calcium cadmium zinc antimonide CaCdZnSb2 (P3m1), (0001) plane strained biaxially by +2%, remaining dimensions unchanged / GGA-PBE / density of states within about 0.2 eV of the Fermi level: 0.052 states/eV per atom / energy relative to the unstrained cell: 6.622 meV/atom / mean in-plane stress, positive in tension: 1.881 GPa
hafnium platinum selenide HfPt2Se6 (P-3m1), +1% [1-100] uniaxial strain, lateral dimensions fixed / LDA / density of states within about 0.2 eV of the Fermi level: 0.145 states/eV per atom
Ni2Ti2P3F3 (R3) / GGA-PBEsol / density of states within about 0.2 eV of the Fermi level: 0.670 states/eV per atom
Cu2AlN2I (I-4m2) / BLYP / density of states within about 0.2 eV of the Fermi level: 0.237 states/eV per atom
intermetallic Fe3In2 (R-3m), +1% equibiaxial strain in (0001) / vdW-DF-C09 / density of states within about 0.2 eV of the Fermi level: 0.859 states/eV per atom / spin polarisation near the Fermi level: -49.07 % / largest spin moment on one atom: 2.029 μB
tin silicide SnSi2 (Fm-3m) / GGA-PBE / density of states within about 0.2 eV of the Fermi level: 0.618 states/eV per atom / mean Fermi velocity: 10.48 10⁵ m/s / energy relative to the P3m1 structure: 587.4 meV/atom
AuCu3-type ThSn3 / r²SCAN / density of states within about 0.2 eV of the Fermi level: 0.703 states/eV per atom
intermetallic Co2PdNi (R-3m), -2% equibiaxial strain in (0001) / GGA-PBEsol / density of states within about 0.2 eV of the Fermi level: 1.140 states/eV per atom / spin polarisation near the Fermi level: -62.37 % / largest spin moment on one atom: 1.728 μB / energy relative to the unstrained cell: 14.53 meV/atom / mean in-plane stress, positive in tension: -10.60 GPa
hexagonal MnNiGe (P63/mmc) / RPBE / density of states within about 0.2 eV of the Fermi level: 0.720 states/eV per atom / spin polarisation near the Fermi level: -22.46 % / largest spin moment on one atom: 2.998 μB
potassium lanthanum niobium oxide KLaNb2O6 (P4/mmm), +1% equibiaxial strain in (100) / GGA-PBE / density of states within about 0.2 eV of the Fermi level: 0.303 states/eV per atom / energy relative to the unstrained cell: 2.860 meV/atom / mean in-plane stress, positive in tension: 3.590 GPa
niobium arsenide NbAs (Fm-3m) / revPBE / density of states within about 0.2 eV of the Fermi level: 0.929 states/eV per atom / mean Fermi velocity: 5.203 10⁵ m/s
CeHf (R-3m) / LDA / density of states within about 0.2 eV of the Fermi level: 2.454 states/eV per atom / mean Fermi velocity: 2.647 10⁵ m/s